Relaxed structures from a DFT study of an adlayer of atomic Cl on Al-terminated Ni2Al3(10-11)

They can include metastable forms and reference structures, such as a clean host or a free molecule. Learned potentials proposed many of the starting structures, and made any amorphous part.

A slab (Al60Cl14Ni30), relaxed in rev-vdW-DF2 with the first 50 atoms held:
104
Lattice="11.7163 0 0 -5.5533 10.3166 0 0 0 25" pbc="T T F"
Al 5.361 1.13 6
Al 1.908 3.193 6
Al -1.546 5.256 6
Al 6.716 7.32 6
Al 3.262 9.383 6
Al 2.685 0.572 6.107
Al 8.154 1.882 6.054
Al -0.769 2.635 6.107
Al 4.7 3.946 6.054
Al 7.493 4.698 6.107
Al 1.246 6.009 6.054
Al 4.039 6.762 6.107
Al -2.208 8.072 6.054
Al 0.585 8.825 6.107
Al 6.055 10.136 6.054
Ni 9.837 0.777 7.418
Ni 6.383 2.841 7.418
Ni 2.929 4.904 7.418
Ni -0.524 6.967 7.418
Ni -3.978 9.031 7.418
Ni 7.162 0.221 7.528
Ni 3.708 2.284 7.528
Ni 0.254 4.348 7.528
Ni -3.2 6.411 7.528
Ni 5.063 8.474 7.528
Al 2.598 0.427 8.839
Al -0.856 2.49 8.839
Al 7.407 4.553 8.839
Al 3.953 6.617 8.839
Al 0.499 8.68 8.839
Al 5.391 1.179 8.892
Al 8.184 1.932 8.946
Al 1.937 3.243 8.892
Al 4.73 3.995 8.946
Al -1.517 5.306 8.892
Al 1.276 6.059 8.946
Al 6.746 7.369 8.892
Al -2.178 8.122 8.946
Al 3.292 9.433 8.892
Al 6.085 10.185 8.946
Ni 7.074 0.074 10.257
Ni 3.62 2.138 10.257
Ni 0.166 4.201 10.257
Ni -3.287 6.264 10.257
Ni 4.975 8.328 10.257
Ni 0.945 1.582 10.366
Ni 9.207 3.645 10.366
Ni 5.753 5.708 10.366
Ni 2.299 7.771 10.366
Ni -1.155 9.835 10.366
Al 5.976 10.045 11.633
Al 2.609 0.458 11.709
Al 5.45 1.284 11.713
Al 8.135 1.795 11.688
Al -0.841 2.506 11.725
Al 1.973 3.285 11.657
Al 4.655 3.885 11.699
Al 7.408 4.529 11.68
Al -1.489 5.387 11.737
Al 1.175 5.948 11.651
Al 6.801 7.43 11.703
Al -2.251 7.998 11.683
Al 0.518 8.745 11.742
Al 3.314 9.488 11.736
Al 4.002 6.655 11.79
Ni 0.779 1.401 13.068
Ni 2.21 7.638 13.127
Ni 9.243 3.516 13.158
Ni 2.858 4.946 13.167
Ni -0.516 7.119 13.196
Ni -3.92 9.099 13.193
Ni -1.239 9.752 13.194
Ni 9.874 0.822 13.299
Ni 6.493 2.945 13.287
Ni 5.674 5.512 13.279
Al 0.907 3.538 14.085
Al 5.37 1.178 14.392
Al 7.699 4.78 14.407
Al 6.721 7.332 14.396
Al 3.353 9.266 14.376
Al 2.557 0.587 14.52
Al 8.127 1.87 14.537
Cl 3.366 2.958 14.51
Al -1.371 5.251 14.467
Al 6.057 9.994 14.475
Al 1.167 6.071 14.596
Al 3.927 6.316 14.736
Al -2.276 7.996 14.703
Al 0.45 8.689 14.672
Al -1.028 2.022 15.271
Al 5.417 3.823 15.406
Cl 4.413 7.975 16.145
Cl 1.892 9.886 16.077
Cl 0.558 3.211 16.392
Cl -4.021 7.708 16.419
Cl -0.951 8.617 16.503
Cl 5.428 1.86 16.648
Cl 7.11 4.692 16.63
Cl -1.638 5.445 16.628
Cl 11.297 0.226 16.667
Cl 2.58 0.677 16.66
Cl 8.909 2.253 16.692
Cl 4.002 4.932 16.745
Cl 1.435 6.574 16.704

A slab (Al60Cl14Ni30), relaxed in rev-vdW-DF2 with the first 50 atoms held:
104
Lattice="11.7163 0 0 -5.5533 10.3166 0 0 0 25" pbc="T T F"
Al 5.361 1.13 6
Al 1.908 3.193 6
Al -1.546 5.256 6
Al 6.716 7.32 6
Al 3.262 9.383 6
Al 2.685 0.572 6.107
Al 8.154 1.882 6.054
Al -0.769 2.635 6.107
Al 4.7 3.946 6.054
Al 7.493 4.698 6.107
Al 1.246 6.009 6.054
Al 4.039 6.762 6.107
Al -2.208 8.072 6.054
Al 0.585 8.825 6.107
Al 6.055 10.136 6.054
Ni 9.837 0.777 7.418
Ni 6.383 2.841 7.418
Ni 2.929 4.904 7.418
Ni -0.524 6.967 7.418
Ni -3.978 9.031 7.418
Ni 7.162 0.221 7.528
Ni 3.708 2.284 7.528
Ni 0.254 4.348 7.528
Ni -3.2 6.411 7.528
Ni 5.063 8.474 7.528
Al 2.598 0.427 8.839
Al -0.856 2.49 8.839
Al 7.407 4.553 8.839
Al 3.953 6.617 8.839
Al 0.499 8.68 8.839
Al 5.391 1.179 8.892
Al 8.184 1.932 8.946
Al 1.937 3.243 8.892
Al 4.73 3.995 8.946
Al -1.517 5.306 8.892
Al 1.276 6.059 8.946
Al 6.746 7.369 8.892
Al -2.178 8.122 8.946
Al 3.292 9.433 8.892
Al 6.085 10.185 8.946
Ni 7.074 0.074 10.257
Ni 3.62 2.138 10.257
Ni 0.166 4.201 10.257
Ni -3.287 6.264 10.257
Ni 4.975 8.328 10.257
Ni 0.945 1.582 10.366
Ni 9.207 3.645 10.366
Ni 5.753 5.708 10.366
Ni 2.299 7.771 10.366
Ni -1.155 9.835 10.366
Al 8.158 1.782 11.618
Al 2.62 0.462 11.738
Al 5.434 1.248 11.664
Al -0.808 2.514 11.712
Al 2.002 3.345 11.708
Al 4.686 3.858 11.724
Al -1.466 5.357 11.703
Al 1.167 5.955 11.678
Al 3.926 6.579 11.68
Al 6.755 7.434 11.739
Al -2.266 7.977 11.652
Al 0.506 8.72 11.728
Al 3.351 9.488 11.722
Al 6.016 10.04 11.691
Al 7.447 4.667 11.822
Ni 6.558 2.861 13.089
Ni 9.194 3.495 13.052
Ni 2.184 7.721 13.137
Ni -1.225 9.641 13.106
Ni 9.923 0.833 13.191
Ni 0.847 1.444 13.198
Ni -0.535 7.033 13.222
Ni -3.919 9.086 13.225
Ni 2.905 5.06 13.336
Ni 5.584 5.527 13.298
Al 5.841 0.803 14.22
Al -1.778 5.313 14.316
Al 1.792 3.245 14.383
Al 4.033 6.968 14.407
Al 6.825 7.245 14.441
Al 8.207 1.869 14.521
Al 1.144 5.996 14.544
Al 3.128 9.545 14.456
Al 2.644 0.432 14.608
Cl 4.09 2.327 14.624
Al -0.89 2.544 14.63
Al -2.215 8.059 14.599
Al 5.975 10.099 14.72
Al 0.469 8.558 14.82
Al 6.84 4.211 14.934
Al 3.947 4.583 15.577
Cl -0.674 4.439 16.12
Cl 8.062 5.687 16.065
Cl 6.388 8.474 16.344
Cl 5.842 0.016 16.37
Cl -0.411 1.31 16.497
Cl 1.071 7.049 16.545
Cl 8.349 2.486 16.628
Cl 3.314 9.51 16.635
Cl 2.235 3.656 16.746
Cl 4.084 6.512 16.693
Cl -1.899 7.922 16.75
Cl 2.611 0.506 16.754
Cl 5.591 3.759 16.886

A slab (Al60Cl14Ni30), relaxed in rev-vdW-DF2 with the first 50 atoms held:
104
Lattice="11.7163 0 0 -5.5533 10.3166 0 0 0 25" pbc="T T F"
Al 5.361 1.13 6
Al 1.908 3.193 6
Al -1.546 5.256 6
Al 6.716 7.32 6
Al 3.262 9.383 6
Al 2.685 0.572 6.107
Al 8.154 1.882 6.054
Al -0.769 2.635 6.107
Al 4.7 3.946 6.054
Al 7.493 4.698 6.107
Al 1.246 6.009 6.054
Al 4.039 6.762 6.107
Al -2.208 8.072 6.054
Al 0.585 8.825 6.107
Al 6.055 10.136 6.054
Ni 9.837 0.777 7.418
Ni 6.383 2.841 7.418
Ni 2.929 4.904 7.418
Ni -0.524 6.967 7.418
Ni -3.978 9.031 7.418
Ni 7.162 0.221 7.528
Ni 3.708 2.284 7.528
Ni 0.254 4.348 7.528
Ni -3.2 6.411 7.528
Ni 5.063 8.474 7.528
Al 2.598 0.427 8.839
Al -0.856 2.49 8.839
Al 7.407 4.553 8.839
Al 3.953 6.617 8.839
Al 0.499 8.68 8.839
Al 5.391 1.179 8.892
Al 8.184 1.932 8.946
Al 1.937 3.243 8.892
Al 4.73 3.995 8.946
Al -1.517 5.306 8.892
Al 1.276 6.059 8.946
Al 6.746 7.369 8.892
Al -2.178 8.122 8.946
Al 3.292 9.433 8.892
Al 6.085 10.185 8.946
Ni 7.074 0.074 10.257
Ni 3.62 2.138 10.257
Ni 0.166 4.201 10.257
Ni -3.287 6.264 10.257
Ni 4.975 8.328 10.257
Ni 0.945 1.582 10.366
Ni 9.207 3.645 10.366
Ni 5.753 5.708 10.366
Ni 2.299 7.771 10.366
Ni -1.155 9.835 10.366
Al -2.259 8.009 11.625
Al 2.597 0.436 11.705
Al 5.418 1.228 11.739
Al 8.088 1.812 11.669
Al -0.831 2.536 11.742
Al 1.987 3.33 11.689
Al 4.676 3.836 11.686
Al -1.477 5.376 11.703
Al 1.18 5.942 11.666
Al 3.982 6.605 11.675
Al 6.777 7.437 11.708
Al 3.337 9.514 11.706
Al 5.97 10.063 11.687
Al 7.434 4.596 11.771
Al 0.551 8.759 11.799
Ni 2.323 7.63 13.061
Ni 9.85 0.871 13.202
Ni 0.859 1.447 13.18
Ni 9.119 3.5 13.151
Ni 3.003 4.961 13.178
Ni 5.681 5.559 13.184
Ni -0.506 7.078 13.199
Ni -4.022 9.109 13.177
Ni -1.249 9.686 13.158
Ni 6.401 2.882 13.266
Al 1.967 3.186 14.332
Al -1.649 5.316 14.322
Al 5.347 1.122 14.436
Al 6.704 7.317 14.437
Al -2.431 7.938 14.433
Al 3.29 9.384 14.364
Al 2.681 0.438 14.548
Al 1.301 6.072 14.491
Al 8.12 1.85 14.611
Al 3.984 6.657 14.551
Al -0.889 2.441 14.658
Al 4.633 3.92 14.731
Al 7.382 4.551 14.753
Al 6.171 10.157 14.768
Al 0.07 8.398 15.041
Cl 0.174 4.388 15.581
Cl 1.59 9.762 15.898
Cl 4.641 9.407 16.237
Cl -2.673 5.144 16.346
Cl 2.848 3.366 16.384
Cl 1.626 0.187 16.493
Cl 5.95 4.259 16.541
Cl -1.691 8.345 16.55
Cl 4.75 1.094 16.55
Cl 0.967 6.905 16.641
Cl 6.966 7.38 16.599
Cl 3.905 6.496 16.697
Cl -0.713 2.055 16.826
Cl 8.02 2.061 16.764

A slab (Al60Cl14Ni30), relaxed in rev-vdW-DF2 with the first 50 atoms held:
104
Lattice="11.7163 0 0 -5.5533 10.3166 0 0 0 25" pbc="T T F"
Al 5.361 1.13 6
Al 1.908 3.193 6
Al -1.546 5.256 6
Al 6.716 7.32 6
Al 3.262 9.383 6
Al 2.685 0.572 6.107
Al 8.154 1.882 6.054
Al -0.769 2.635 6.107
Al 4.7 3.946 6.054
Al 7.493 4.698 6.107
Al 1.246 6.009 6.054
Al 4.039 6.762 6.107
Al -2.208 8.072 6.054
Al 0.585 8.825 6.107
Al 6.055 10.136 6.054
Ni 9.837 0.777 7.418
Ni 6.383 2.841 7.418
Ni 2.929 4.904 7.418
Ni -0.524 6.967 7.418
Ni -3.978 9.031 7.418
Ni 7.162 0.221 7.528
Ni 3.708 2.284 7.528
Ni 0.254 4.348 7.528
Ni -3.2 6.411 7.528
Ni 5.063 8.474 7.528
Al 2.598 0.427 8.839
Al -0.856 2.49 8.839
Al 7.407 4.553 8.839
Al 3.953 6.617 8.839
Al 0.499 8.68 8.839
Al 5.391 1.179 8.892
Al 8.184 1.932 8.946
Al 1.937 3.243 8.892
Al 4.73 3.995 8.946
Al -1.517 5.306 8.892
Al 1.276 6.059 8.946
Al 6.746 7.369 8.892
Al -2.178 8.122 8.946
Al 3.292 9.433 8.892
Al 6.085 10.185 8.946
Ni 7.074 0.074 10.257
Ni 3.62 2.138 10.257
Ni 0.166 4.201 10.257
Ni -3.287 6.264 10.257
Ni 4.975 8.328 10.257
Ni 0.945 1.582 10.366
Ni 9.207 3.645 10.366
Ni 5.753 5.708 10.366
Ni 2.299 7.771 10.366
Ni -1.155 9.835 10.366
Al 1.194 5.946 11.624
Al 2.622 0.472 11.741
Al 5.441 1.267 11.689
Al 8.129 1.772 11.686
Al 1.977 3.313 11.704
Al 4.634 3.878 11.666
Al 7.436 4.54 11.674
Al -1.486 5.373 11.708
Al 6.79 7.451 11.705
Al -2.293 8 11.686
Al 0.497 8.689 11.704
Al 3.319 9.481 11.741
Al 5.988 10.066 11.67
Al -0.829 2.531 11.771
Al 4.004 6.695 11.798
Ni 5.779 5.566 13.058
Ni 0.857 1.436 13.153
Ni 6.457 2.899 13.177
Ni 9.135 3.494 13.182
Ni 2.949 5.016 13.199
Ni -0.571 7.047 13.177
Ni 2.204 7.622 13.159
Ni -3.966 9.123 13.203
Ni -1.242 9.7 13.179
Ni 9.856 0.817 13.268
Al 5.421 1.123 14.331
Al 1.806 3.253 14.325
Al -1.559 5.253 14.437
Al 1.02 5.872 14.429
Al 6.746 7.318 14.362
Al 3.243 9.378 14.441
Al 4.756 4.012 14.491
Al 7.439 4.593 14.549
Al 0.577 8.69 14.547
Al 6.022 10.106 14.616
Al 2.568 0.381 14.653
Al 8.087 1.859 14.731
Al -0.879 2.491 14.752
Al -2.093 8.093 14.771
Al 3.52 6.337 15.04
Cl 3.632 2.336 15.586
Cl 5.039 7.709 15.884
Cl -3.628 7.344 16.242
Cl 0.78 3.077 16.348
Cl 6.302 1.297 16.383
Cl 9.406 2.192 16.54
Cl 1.759 6.276 16.546
Cl -0.474 8.437 16.494
Cl 4.425 4.859 16.641
Cl -1.301 5.314 16.6
Cl 2.651 9.343 16.558
Cl 7.357 4.426 16.694
Cl -2.808 10.314 16.819
Cl 5.924 10.311 16.77

A slab (Al60Cl15Ni30), relaxed in rev-vdW-DF2 with the first 50 atoms held:
105
Lattice="11.7163 0 0 -5.5533 10.3166 0 0 0 25" pbc="T T F"
Al 5.361 1.13 6
Al 1.908 3.193 6
Al -1.546 5.256 6
Al 6.716 7.32 6
Al 3.262 9.383 6
Al 2.685 0.572 6.107
Al 8.154 1.882 6.054
Al -0.769 2.635 6.107
Al 4.7 3.946 6.054
Al 7.493 4.698 6.107
Al 1.246 6.009 6.054
Al 4.039 6.762 6.107
Al -2.208 8.072 6.054
Al 0.585 8.825 6.107
Al 6.055 10.136 6.054
Ni 9.837 0.777 7.418
Ni 6.383 2.841 7.418
Ni 2.929 4.904 7.418
Ni -0.524 6.967 7.418
Ni -3.978 9.031 7.418
Ni 7.162 0.221 7.528
Ni 3.708 2.284 7.528
Ni 0.254 4.348 7.528
Ni -3.2 6.411 7.528
Ni 5.063 8.474 7.528
Al 2.598 0.427 8.839
Al -0.856 2.49 8.839
Al 7.407 4.553 8.839
Al 3.953 6.617 8.839
Al 0.499 8.68 8.839
Al 5.391 1.179 8.892
Al 8.184 1.932 8.946
Al 1.937 3.243 8.892
Al 4.73 3.995 8.946
Al -1.517 5.306 8.892
Al 1.276 6.059 8.946
Al 6.746 7.369 8.892
Al -2.178 8.122 8.946
Al 3.292 9.433 8.892
Al 6.085 10.185 8.946
Ni 7.074 0.074 10.257
Ni 3.62 2.138 10.257
Ni 0.166 4.201 10.257
Ni -3.287 6.264 10.257
Ni 4.975 8.328 10.257
Ni 0.945 1.582 10.366
Ni 9.207 3.645 10.366
Ni 5.753 5.708 10.366
Ni 2.299 7.771 10.366
Ni -1.155 9.835 10.366
Al 2.645 0.504 11.68
Al 5.436 1.255 11.733
Al 8.114 1.788 11.679
Al -0.856 2.499 11.739
Al 2.007 3.334 11.707
Al 4.642 3.869 11.694
Al 7.441 4.533 11.739
Al 1.161 5.919 11.655
Al 6.79 7.456 11.744
Al -2.269 7.979 11.663
Al 0.475 8.675 11.656
Al 3.312 9.498 11.727
Al 6.016 10.039 11.682
Al -1.521 5.355 11.765
Al 4.013 6.746 11.823
Ni 5.69 5.514 13.028
Ni 2.131 7.651 13.018
Ni 2.972 5.058 13.128
Ni -3.855 9.206 13.103
Ni -1.224 9.7 13.104
Ni 0.911 1.508 13.202
Ni 9.086 3.417 13.249
Ni 9.946 0.748 13.326
Ni 6.433 2.927 13.317
Ni -0.516 7.065 13.273
Al 1.691 3.481 14.344
Al 5.407 1.123 14.414
Al -1.278 5.126 14.416
Al 0.682 8.914 14.441
Al 3.45 9.058 14.353
Al 2.692 0.538 14.451
Al 8.041 1.454 14.523
Al 6.134 10.013 14.534
Al -0.795 2.538 14.572
Al 1.292 6.095 14.587
Cl 6.926 6.672 14.598
Al -2.263 8.016 14.556
Al 4.617 4.064 14.65
Al 7.543 4.447 14.859
Cl 3.969 7.872 16.099
Cl 3.962 0.933 16.299
Cl 2.925 3.711 16.295
Cl -2.526 4.994 16.404
Cl 6.019 4.259 16.593
Cl -2.578 8.153 16.671
Cl 0.748 9.193 16.858
Cl 6.296 9.848 16.915
Cl -0.257 2.755 16.987
Cl 0.862 5.93 16.983
Cl 8.428 1.334 17.083
Al 10.462 1.006 17.847
Al 0.944 7.625 18.434
Cl 2.809 7.816 19.383
Cl -0.744 7.529 19.673
Cl 10.513 0.821 19.914

A slab (Al60Cl15Ni30), relaxed in rev-vdW-DF2 with the first 50 atoms held:
105
Lattice="11.7163 0 0 -5.5533 10.3166 0 0 0 25" pbc="T T F"
Al 5.361 1.13 6
Al 1.908 3.193 6
Al -1.546 5.256 6
Al 6.716 7.32 6
Al 3.262 9.383 6
Al 2.685 0.572 6.107
Al 8.154 1.882 6.054
Al -0.769 2.635 6.107
Al 4.7 3.946 6.054
Al 7.493 4.698 6.107
Al 1.246 6.009 6.054
Al 4.039 6.762 6.107
Al -2.208 8.072 6.054
Al 0.585 8.825 6.107
Al 6.055 10.136 6.054
Ni 9.837 0.777 7.418
Ni 6.383 2.841 7.418
Ni 2.929 4.904 7.418
Ni -0.524 6.967 7.418
Ni -3.978 9.031 7.418
Ni 7.162 0.221 7.528
Ni 3.708 2.284 7.528
Ni 0.254 4.348 7.528
Ni -3.2 6.411 7.528
Ni 5.063 8.474 7.528
Al 2.598 0.427 8.839
Al -0.856 2.49 8.839
Al 7.407 4.553 8.839
Al 3.953 6.617 8.839
Al 0.499 8.68 8.839
Al 5.391 1.179 8.892
Al 8.184 1.932 8.946
Al 1.937 3.243 8.892
Al 4.73 3.995 8.946
Al -1.517 5.306 8.892
Al 1.276 6.059 8.946
Al 6.746 7.369 8.892
Al -2.178 8.122 8.946
Al 3.292 9.433 8.892
Al 6.085 10.185 8.946
Ni 7.074 0.074 10.257
Ni 3.62 2.138 10.257
Ni 0.166 4.201 10.257
Ni -3.287 6.264 10.257
Ni 4.975 8.328 10.257
Ni 0.945 1.582 10.366
Ni 9.207 3.645 10.366
Ni 5.753 5.708 10.366
Ni 2.299 7.771 10.366
Ni -1.155 9.835 10.366
Al 8.157 1.767 11.603
Al 6.833 7.494 11.636
Al -2.267 7.986 11.629
Al 6.047 10.107 11.594
Al 2.651 0.518 11.705
Al 5.433 1.261 11.703
Al 4.676 3.853 11.708
Al 7.402 4.551 11.718
Al -1.502 5.319 11.741
Al 1.147 5.914 11.678
Al 3.883 6.612 11.69
Al 0.501 8.708 11.745
Al -0.813 2.503 11.778
Al 1.969 3.289 11.845
Al 3.324 9.463 11.754
Ni 5.593 5.801 13.065
Ni -3.937 9.234 13.071
Ni -1.257 9.637 13.115
Ni 6.544 2.858 13.185
Ni 9.094 3.403 13.164
Ni -0.613 7.01 13.198
Ni 2.107 7.619 13.154
Ni 10.095 0.553 13.322
Ni 2.976 4.945 13.302
Ni 0.925 1.468 13.367
Al 5.6 8.476 13.793
Al 5.644 0.873 14.31
Al 8.177 1.502 14.377
Al -1.802 5.281 14.384
Cl 7.424 6.188 14.408
Al 2.794 0.471 14.507
Al -0.93 2.493 14.531
Al 4.867 3.994 14.484
Al 1.148 5.953 14.515
Al -2.441 7.976 14.48
Al 3.139 9.289 14.567
Al 2.034 3.264 14.74
Al 3.841 6.635 14.681
Al 0.379 8.486 14.773
Al 7.586 3.907 15.272
Al 0.253 0.249 15.396
Cl 4.251 2.101 15.678
Cl -0.089 4.326 15.684
Cl 6.132 8.513 16.162
Cl 0.122 10.001 16.405
Cl 0.808 6.98 16.523
Cl 7.791 2.033 16.576
Cl 5.835 4.475 16.554
Cl -2.343 7.89 16.62
Cl 2.116 0.378 16.715
Cl 9.028 4.91 16.669
Cl 3.163 9.465 16.72
Cl -0.837 1.636 16.772
Cl 3.813 6.505 16.811
Cl 2.254 3.593 16.973

A slab (Al60Cl15Ni30), relaxed in rev-vdW-DF2 with the first 50 atoms held:
105
Lattice="11.7163 0 0 -5.5533 10.3166 0 0 0 25" pbc="T T F"
Al 5.361 1.13 6
Al 1.908 3.193 6
Al -1.546 5.256 6
Al 6.716 7.32 6
Al 3.262 9.383 6
Al 2.685 0.572 6.107
Al 8.154 1.882 6.054
Al -0.769 2.635 6.107
Al 4.7 3.946 6.054
Al 7.493 4.698 6.107
Al 1.246 6.009 6.054
Al 4.039 6.762 6.107
Al -2.208 8.072 6.054
Al 0.585 8.825 6.107
Al 6.055 10.136 6.054
Ni 9.837 0.777 7.418
Ni 6.383 2.841 7.418
Ni 2.929 4.904 7.418
Ni -0.524 6.967 7.418
Ni -3.978 9.031 7.418
Ni 7.162 0.221 7.528
Ni 3.708 2.284 7.528
Ni 0.254 4.348 7.528
Ni -3.2 6.411 7.528
Ni 5.063 8.474 7.528
Al 2.598 0.427 8.839
Al -0.856 2.49 8.839
Al 7.407 4.553 8.839
Al 3.953 6.617 8.839
Al 0.499 8.68 8.839
Al 5.391 1.179 8.892
Al 8.184 1.932 8.946
Al 1.937 3.243 8.892
Al 4.73 3.995 8.946
Al -1.517 5.306 8.892
Al 1.276 6.059 8.946
Al 6.746 7.369 8.892
Al -2.178 8.122 8.946
Al 3.292 9.433 8.892
Al 6.085 10.185 8.946
Ni 7.074 0.074 10.257
Ni 3.62 2.138 10.257
Ni 0.166 4.201 10.257
Ni -3.287 6.264 10.257
Ni 4.975 8.328 10.257
Ni 0.945 1.582 10.366
Ni 9.207 3.645 10.366
Ni 5.753 5.708 10.366
Ni 2.299 7.771 10.366
Ni -1.155 9.835 10.366
Al 8.134 1.786 11.631
Al 6.82 7.492 11.638
Al -2.287 8.005 11.649
Al 6.023 10.077 11.612
Al 2.607 0.489 11.68
Al 5.449 1.245 11.706
Al -0.836 2.478 11.747
Al 2.014 3.311 11.694
Al 4.731 3.833 11.69
Al -1.499 5.357 11.732
Al 3.921 6.652 11.681
Al 0.489 8.692 11.708
Al 7.421 4.553 11.751
Al 1.156 5.885 11.777
Al 3.304 9.454 11.781
Ni 3.102 4.913 13.096
Ni 5.618 5.778 13.126
Ni 2.088 7.593 13.149
Ni -3.982 9.217 13.123
Ni -1.28 9.72 13.1
Ni 9.134 3.409 13.213
Ni -0.623 7.065 13.191
Ni 0.887 1.482 13.276
Ni 6.512 2.879 13.294
Ni 10.1 0.507 13.381
Al 5.615 8.259 13.887
Al 1.967 3.327 14.348
Al 5.478 1.05 14.367
Al 8.154 1.461 14.391
Al -1.48 5.264 14.436
Cl 7.546 6.156 14.401
Al 2.714 0.49 14.486
Al -0.902 2.476 14.533
Al -2.4 7.968 14.519
Al 0.455 8.657 14.544
Al 4.851 3.985 14.591
Al 3.586 6.536 14.63
Al 3.175 9.234 14.585
Al 0.165 0.133 15.288
Al 7.696 3.925 15.318
Cl 0.756 4.701 15.939
Cl 3.531 2.844 16.096
Cl 6.021 8.442 16.304
Cl -0.054 10.156 16.345
Cl 7.847 2.022 16.615
Cl 6.031 4.651 16.649
Cl -2.296 4.791 16.59
Cl 2.07 0.356 16.655
Cl -0.715 1.777 16.709
Cl -2.311 7.837 16.663
Cl 2.959 9.276 16.756
Cl 3.471 6.218 17.051
Al 1.621 5.416 17.96
Cl 0.388 6.951 18.641
Cl 1.997 3.729 19.136

A slab (Al60Cl15Ni30), relaxed in rev-vdW-DF2 with the first 50 atoms held:
105
Lattice="11.7163 0 0 -5.5533 10.3166 0 0 0 25" pbc="T T F"
Al 5.361 1.13 6
Al 1.908 3.193 6
Al -1.546 5.256 6
Al 6.716 7.32 6
Al 3.262 9.383 6
Al 2.685 0.572 6.107
Al 8.154 1.882 6.054
Al -0.769 2.635 6.107
Al 4.7 3.946 6.054
Al 7.493 4.698 6.107
Al 1.246 6.009 6.054
Al 4.039 6.762 6.107
Al -2.208 8.072 6.054
Al 0.585 8.825 6.107
Al 6.055 10.136 6.054
Ni 9.837 0.777 7.418
Ni 6.383 2.841 7.418
Ni 2.929 4.904 7.418
Ni -0.524 6.967 7.418
Ni -3.978 9.031 7.418
Ni 7.162 0.221 7.528
Ni 3.708 2.284 7.528
Ni 0.254 4.348 7.528
Ni -3.2 6.411 7.528
Ni 5.063 8.474 7.528
Al 2.598 0.427 8.839
Al -0.856 2.49 8.839
Al 7.407 4.553 8.839
Al 3.953 6.617 8.839
Al 0.499 8.68 8.839
Al 5.391 1.179 8.892
Al 8.184 1.932 8.946
Al 1.937 3.243 8.892
Al 4.73 3.995 8.946
Al -1.517 5.306 8.892
Al 1.276 6.059 8.946
Al 6.746 7.369 8.892
Al -2.178 8.122 8.946
Al 3.292 9.433 8.892
Al 6.085 10.185 8.946
Ni 7.074 0.074 10.257
Ni 3.62 2.138 10.257
Ni 0.166 4.201 10.257
Ni -3.287 6.264 10.257
Ni 4.975 8.328 10.257
Ni 0.945 1.582 10.366
Ni 9.207 3.645 10.366
Ni 5.753 5.708 10.366
Ni 2.299 7.771 10.366
Ni -1.155 9.835 10.366
Al 8.126 1.809 11.566
Al 1.993 3.358 11.636
Al 4.681 3.881 11.607
Al 2.668 0.452 11.698
Al -0.846 2.508 11.741
Al -1.493 5.37 11.701
Al 1.156 5.932 11.663
Al 3.992 6.676 11.665
Al 6.795 7.468 11.655
Al -2.274 7.97 11.739
Al 0.459 8.636 11.67
Al 3.318 9.5 11.745
Al 5.969 10.083 11.679
Al 5.425 1.206 11.837
Al 7.407 4.588 11.834
Ni 2.975 5.052 13.035
Ni 1.018 1.47 13.11
Ni 9.046 3.37 13.138
Ni 2.23 7.598 13.125
Ni -4 9.199 13.084
Ni 5.534 5.546 13.183
Ni 9.95 0.841 13.254
Ni -0.454 7.04 13.293
Ni -1.258 9.537 13.281
Ni 6.164 3.021 13.466
Al 3.444 2.826 13.819
Al 7.799 1.315 14.166
Al 6.333 7.627 14.211
Al -1.519 5.199 14.281
Al 0.851 9.077 14.326
Cl 0.582 3.481 14.377
Al 3.9 6.692 14.497
Al 3.541 9.302 14.498
Al 2.69 0.33 14.579
Al 1.177 6.008 14.658
Al 11.676 0.007 14.77
Al 5.276 1.155 14.76
Cl 8.12 6.296 14.827
Al 10.269 2.438 15.102
Al 7.747 3.914 15.082
Al 5.109 4.448 15.407
Al -1.496 8.065 15.396
Cl 3.258 3.376 16.113
Cl 6.418 8.553 16.277
Cl 8.384 1.919 16.394
Cl -1.639 4.433 16.461
Cl 0.392 8.73 16.491
Cl 2.689 0.196 16.725
Cl -0.195 1.401 16.673
Cl 4.251 6.267 16.66
Cl 3.377 9.274 16.678
Cl 1.162 5.702 16.778
Cl 5.522 1.413 16.908
Cl 6.733 4.497 17.048
Cl -2.271 7.396 17.319
